Within r2SCAN+rVV10, the etch step *Al + *OH + HF(g) → *Al-F + H2O(g) (HF turning OH into H2O) on hydroxylated α-Al2O3(0001), with 15.3 bridging OH per nm² (1.37 nm² cell) is found to have a length of the new Al-F bond in the product of 1.79 Å.